Computed values

compound	case	functional	remark	C_Q(¹¹⁵In) [MHz]
amorphous InGaZnO4 (cooled at 270 K/ps)	In atom (bonded to 5 O and 1 H; to 5 O without the defect; 2.34 Å from the defect) at interstitial H (charge -1; as H on metal; nearest metals Ga at 1.7 Å, In at 2.3 Å, Ga at 2.5 Å, Ga at 2.6 Å and Zn at 3.1 Å)	HSE06 on r²SCAN geometries	such values missed their lab check, which had only other elements; a learned potential made the glass; usually not the lowest form at this charge	-122